At the PBEsol ΔSCF on r2SCAN+rVV10 geometries level, an Al atom (bonded to 3 Cl, and to O of the surface) of intact adsorbed AlCl3 on amorphous Al2O3 with 7.2 OH per nm² (coverage 0.90 per nm²) (remark: its lab check passed, but had no case like this; one small patch, and a learned potential made the glass; the surface is metastable, as it has a lower form; its calibration, in a metal, may not carry over; a bond of the surface opens) shows a core-level Al 2p3/2 binding energy (from the vacuum level of the adsorbate-free surface, calibrated to one measured line) of 79.75 eV.